Computed values

Ca3Ga11 (Immm, orthorhombic)
functional: DFT (r2SCAN)
D_calc: 5.36 g/cm3
formation energy with respect to competing phases: 48 meV/atom
cohesive energy E_c: 3.07 eV per atom
total DOS at the Fermi energy: 0.33 per eV per atom

Hf4NbN5 (R3m, rhombohedral)
functional: DFT (r2SCAN)
D_calc: 12.75 g/cm3
formation energy with respect to competing phases: 58 meV/atom
cohesive energy E_c: 7.33 eV per atom
total DOS at the Fermi energy: 0.21 per eV per atom

Fe9O10 (P-1, triclinic)
functional: r2SCAN+U
D_calc: 5.55 g/cm3
formation energy with respect to competing phases: 42 meV/atom

La24Al7RhO48 (Cm)
functional: hybrid DFT (HSE06)
D_calc: 5.86 g/cm3
formation energy with respect to competing phases: 45 meV/atom

Cu9Si2O8(NO3) (P1, triclinic)
functional: DFT (r2SCAN)
D_calc: 5.40 g/cm3
formation energy with respect to competing phases: 264 meV/atom
cohesive energy E_c: 4.49 eV per atom

CuMnHfS4 (Imma)
functional: DFT (r2SCAN)
D_calc: 5.29 g/cm3
formation energy with respect to competing phases: 2 meV/atom
cohesive energy E_c: 4.79 eV per atom
total DOS at the Fermi energy: 0.08 per eV per atom

Li4Zr3O8 (P2/c)
functional: r2SCAN+rVV10
D_calc: 4.44 g/cm3
formation energy with respect to competing phases: 56 meV/atom
cohesive energy E_c: 6.25 eV per atom

Fe8Al3 (R-3m, rhombohedral)
functional: DFT (r2SCAN)
D_calc: 6.55 g/cm3
formation energy with respect to competing phases: 25 meV/atom
cohesive energy E_c: 4.55 eV per atom
total DOS at the Fermi energy: 0.73 per eV per atom

alpha-GaGeTe
functional: r2SCAN+rVV10
D_calc: 5.40 g/cm3
formation energy with respect to competing phases: -3 meV/atom
cohesive energy E_c: 3.48 eV per atom
measured: density = 5.3 g/cm³ (rhombohedral, directly measured, below X-ray density)

Ga2Sb2Te5 (C2/m, monoclinic)
functional: rev-vdW-DF2
D_calc: 6.33 g/cm3
formation energy with respect to competing phases: 76 meV/atom
total DOS at the Fermi energy: 0.38 per eV per atom

Ag24FeSb7O32 (P1, triclinic)
functional: DFT (r2SCAN)
D_calc: 7.58 g/cm3
formation energy with respect to competing phases: 9 meV/atom
cohesive energy E_c: 3.60 eV per atom

Ca16AlGe15O48 (P-1, triclinic)
functional: r2SCANh
D_calc: 5.11 g/cm3
formation energy with respect to competing phases: 84 meV/atom

KCrF3 (C2/m, monoclinic)
functional: r2SCAN+U
D_calc: 3.38 g/cm3
formation energy with respect to competing phases: 43 meV/atom

ordered CdTe0.2Se0.8 (I-4m2, tetragonal)
functional: r2SCAN+rVV10
D_calc: 5.65 g/cm3
formation energy with respect to competing phases: 8 meV/atom
cohesive energy E_c: 2.67 eV per atom

Sm3GaS6 (Pnnm, orthorhombic)
functional: DFT (r2SCAN)
D_calc: 5.53 g/cm3
formation energy with respect to competing phases: 45 meV/atom

ordered K0.875Li0.125CaBiCl6 (P-3, trigonal), non-spin-polarized
functional: HSEsol
D_calc: 2.94 g/cm3

BaEr2NiO5 (Immm, orthorhombic)
functional: r2SCAN+U
D_calc: 8.43 g/cm3
formation energy with respect to competing phases: 12 meV/atom

Ca2Cu3 (Cmce)
functional: DFT (r2SCAN)
D_calc: 4.56 g/cm3
formation energy with respect to competing phases: 9 meV/atom
cohesive energy E_c: 3.27 eV per atom
total DOS at the Fermi energy: 0.48 per eV per atom

Tl3S4 (R-3m)
functional: r2SCAN+rVV10
D_calc: 7.51 g/cm3
formation energy with respect to competing phases: 83 meV/atom
cohesive energy E_c: 2.97 eV per atom
total DOS at the Fermi energy: 0.17 per eV per atom

Ra3SiO5 (I4/mcm, tetragonal)
functional: DFT (r2SCAN)
D_calc: 8.01 g/cm3
formation energy with respect to competing phases: -3 meV/atom
cohesive energy E_c: 5.61 eV per atom

SrCu2GeS4 (I-42m, tetragonal)
functional: DFT (r2SCAN)
D_calc: 4.23 g/cm3
formation energy with respect to competing phases: 48 meV/atom
cohesive energy E_c: 4.06 eV per atom
measured: SrCu2GeS4 (trigonal): density = 4 g/cm³ (experimental density)

HfTa2Te6 (C2/m, monoclinic)
functional: r2SCAN+D4
D_calc: 8.38 g/cm3
formation energy with respect to competing phases: 41 meV/atom
total DOS at the Fermi energy: 0.51 per eV per atom

ScTiN2 (I41/amd, tetragonal)
functional: DFT (r2SCAN)
D_calc: 4.86 g/cm3
formation energy with respect to competing phases: 26 meV/atom
cohesive energy E_c: 6.61 eV per atom
total DOS at the Fermi energy: 0.33 per eV per atom

CaAg2 (Imma, orthorhombic)
functional: DFT (r2SCAN)
D_calc: 6.15 g/cm3
formation energy with respect to competing phases: -27 meV/atom
cohesive energy E_c: 2.89 eV per atom
total DOS at the Fermi energy: 0.36 per eV per atom

Ti5VRh6 (P4/mmm, tetragonal)
functional: DFT (r2SCAN)
D_calc: 8.59 g/cm3
formation energy with respect to competing phases: 57 meV/atom
cohesive energy E_c: 5.79 eV per atom
total DOS at the Fermi energy: 1.03 per eV per atom

Li3Pu2Rh4 (P-3m1, trigonal)
functional: DFT (r2SCAN)
D_calc: 10.61 g/cm3
formation energy with respect to competing phases: -31 meV/atom
cohesive energy E_c: 4.11 eV per atom
total DOS at the Fermi energy: 0.35 per eV per atom

Rb2Ca2Si3O9 (Pc, monoclinic)
functional: r2SCAN+rVV10
D_calc: 3.12 g/cm3
formation energy with respect to competing phases: -2 meV/atom
cohesive energy E_c: 5.93 eV per atom

CrCoP (Pnma, orthorhombic)
functional: DFT (r2SCAN)
D_calc: 6.84 g/cm3
formation energy with respect to competing phases: -125 meV/atom
cohesive energy E_c: 4.42 eV per atom
total DOS at the Fermi energy: 0.49 per eV per atom

orthorhombic W2C
functional: DFT (r2SCAN)
D_calc: 16.89 g/cm3
formation energy with respect to competing phases: 110 meV/atom
cohesive energy E_c: 7.86 eV per atom
total DOS at the Fermi energy: 0.45 per eV per atom
measured: W2C (hexagonal): density = 17.3 g/cm³ (theoretical (fully dense), approximate), cohesive energy = 8.44 eV per atom (atomization energy from thermochemical data at 298 K)

Zr2Co (Fd-3m, cubic)
functional: DFT (r2SCAN)
D_calc: 7.18 g/cm3
cohesive energy E_c: 5.47 eV per atom
total DOS at the Fermi energy: 0.941 per eV per atom

Al2GeSe (P-4m2, tetragonal)
functional: r2SCAN+rVV10
D_calc: 3.63 g/cm3
formation energy with respect to competing phases: 32 meV/atom
cohesive energy E_c: 3.97 eV per atom

Tb3InS (Pnma, orthorhombic)
functional: r2SCAN+rVV10
D_calc: 7.82 g/cm3
formation energy with respect to competing phases: 44 meV/atom
total DOS at the Fermi energy: 0.54 per eV per atom